| crystal | symmetry | theory | result |
|---|---|---|---|
| AuInSe₂ | P4₂/m | r2SCAN+rVV10 | electrons per atom (filled shells, Au 5d) 9.6; band centre from the valence band top (filled shells, Au 5d) -2.46 eV; electrons per atom (filled shells, In 5s) 1.0; band centre from the valence band top (filled shells, In 5s) -5.30 eV; electrons per atom (filled shells, In 5p) 1.6; electrons per atom (filled shells, Se 4p) 4.5 |
| La₂ScCu | P4mm | r²SCAN | electrons per atom (filled shells, Cu 3d) 9.7; band centre from the Fermi level (filled shells, Cu 3d) -3.16 eV |
| MgMoFe₄ | F4̄3m | r²SCAN | magnetic moment 1.30 μB/atom |
| Sc₃HfPt₄ | Pmmm | r²SCAN | states at the Fermi level 0.61 per eV per atom |
| Rh₂CoSn | I4/mmm | r²SCAN | field gradient Vzz (Sn) -1.62 ×10²¹ V/m²; field gradient's asymmetry (Sn) 0.00 |
| Sr2PtGa | P21/m | r²SCAN | resistivity times mean free path along worst axis 67.1 ×10⁻¹⁶ Ω m²; spin polarisation of current -20 % |
| La₂NiPdSi₄ | Amm2 | r²SCAN | bulk modulus 113 GPa |
| Ba₂CaCuNi₂F₁₄ | C2/c | r2SCAN+U | energy above hull 0.0 meV/atom; density 4.79 g/cm³ |
| Ti₂NbCo₃ | Imma | r²SCAN | nearest neighbours (Ti–Co) 2.56 Å; nearest neighbours (Nb–Co) 2.64 Å |
| RhSn₃ | Cmce | r²SCAN | electrons per atom (filled shells, Rh 4d) 8.5; band centre from the Fermi level (filled shells, Rh 4d) -2.71 eV; electrons per atom (filled shells, Sn 5s) 1.5; band centre from the Fermi level (filled shells, Sn 5s) -7.12 eV; electrons per atom (filled shells, Sn 5p) 2.4; band centre from the Fermi level (filled shells, Sn 5p) -3.44 eV |
| La₄RhIn₁₂ | Im3̄m | r²SCAN | absorption of a small sphere in water (400 to 700 nm) 16 μm²/μm³; absorption of a small sphere in water (700 to 1350 nm) 4.1 μm²/μm³ |
| Na7NbP4 | Pmn21 | r²SCAN | electron mass (along c) 1.0 m_e; electron mass (along b) 1.6 m_e; electron mass (along a) 1.6 m_e |
| Sc₃MgCu₄ | R3̄m | r²SCAN | plasma frequency 4.36 eV; rms Fermi velocity 4.85 ×10⁵ m/s; resistivity times mean free path 13.5 ×10⁻¹⁶ Ω m²; lowest plasma frequency 4.17 eV; highest plasma frequency 4.46 eV; resistivity times mean free path along best axis 12.6 ×10⁻¹⁶ Ω m² |
| Nb₁₄WGe | Cmmm | r²SCAN | mean Bader charge (Nb) 0.14 e; mean Bader charge (W) -0.89 e; mean Bader charge (Ge) -1.10 e |
| Zr₂CoRu₅B₂ | P4/mbm | r²SCAN | site moments (Zr) -0.05 μB; site moments (Co) 2.25 μB |
| BaAu2Te2 | I41/amd | r2SCAN+rVV10 | volume 34.5 Å³/atom |
| Pu2Os3Si | R-3m | r²SCAN | volume 17.4 Å³/atom |
| SrMnGe₂S₆ | C2/c | r2SCAN+rVV10 shifted to the HSE06 gap | onset of direct absorption at 1 per μm 2.86 eV; theoretical onset above band gap 0.00 eV; onset of direct absorption at 10 per μm 2.97 eV; direct absorption at 589 nm 0.00 per μm; efficiency of an ideal solar cell 0.5 μm thick by direct absorption 6.2 % |
| LaAg4Al | F-43m | r²SCAN | volume 20.5 Å³/atom |
| KAg2AsBr6 | R3 | r2SCAN+rVV10 | distance to the next valence band 0.00 eV |
| Y₂Sc₃Rh₂ | C2/m | r²SCAN | plasma frequency 2.39 eV; rms Fermi velocity 2.30 ×10⁵ m/s; resistivity times mean free path 21.3 ×10⁻¹⁶ Ω m²; lowest plasma frequency 2.03 eV; highest plasma frequency 2.68 eV; resistivity times mean free path along best axis 17.3 ×10⁻¹⁶ Ω m² |
| Cs3Ce2ScTe6 | C2/m | r2SCAN+rVV10 | sizes of spin moments (with spin-orbit coupling, Ce) 1.04 μB |
| KNd2CuS4 | Cmcm | r²SCAN | bulk over shear modulus 1.75; longitudinal sound speed 4.59 km/s; transverse sound speed 2.61 km/s; mean sound speed 2.91 km/s; Debye temperature 297 K; minimum lattice thermal conductivity 0.64 W/(m K) |
| La₄Mg₇Ge₆ | C2/m | r²SCAN | states at the Fermi level per eV per atom of its element (La 5d) 0.75; states at the Fermi level per eV per atom of its element (La 4f) 0.063; states at the Fermi level per eV per atom of its element (Ge 4s) 0.010; states at the Fermi level per eV per atom of its element (Ge 4p) 0.15 |
| TiVWMo3 | P21/m | r²SCAN | nearest neighbours (V–Mo) 2.65 Å; nearest neighbours (Mo–Mo) 2.66 Å; nearest neighbours (W–Mo) 2.68 Å; nearest neighbours (Ti–Mo) 2.73 Å |
| LaCrS₃ | Pnma | r²SCAN | quadrupole coupling size (Cr) 9.48 MHz; highest NQR line (Cr) 4.95 MHz |
| Ti₂CP | P6₃/mmc | r²SCAN | plasma frequency 4.24 eV; rms Fermi velocity 3.67 ×10⁵ m/s; resistivity times mean free path 10.8 ×10⁻¹⁶ Ω m²; lowest plasma frequency 3.45 eV; highest plasma frequency 4.59 eV; resistivity times mean free path along best axis 9.37 ×10⁻¹⁶ Ω m² |
| Na₄ThSe₄ | C2/m | HSE | theoretical least direct gap 2.92 eV; theoretical band gap with spin-orbit coupling 2.87 eV; theoretical least direct gap with spin-orbit coupling 2.87 eV |
| ZrPd₂Zn₂ | C2/m | r²SCAN | elastic constant (C11) 218 GPa; elastic constant (C12) 129 GPa; elastic constant (C13) 105 GPa; elastic constant (C22) 174 GPa; elastic constant (C23) 135 GPa; elastic constant (C33) 180 GPa |
| LiV₂F₁₀·2H₂O | P1 | r2SCAN+U+rVV10 | magnetisation 0.059 T |
| LaNpO₂I₂ | P4mm | r2SCAN+rVV10 | electron density of states mass 4.4 m_e; effective density of conduction states at 300 K 2.4e+20 per cm³; distance to the next conduction band of its spin 0.10 eV; hole mass 26 m_e; hole density of states mass 18 m_e; effective density of valence states at 300 K 1.9e+21 per cm³ |
| TlSr₂AtO₆ | R3 | r²SCAN | mean Bader charge (Tl) 1.60 e; mean Bader charge (Sr) 1.64 e; mean Bader charge (At) 2.73 e; mean Bader charge (O) -1.27 e |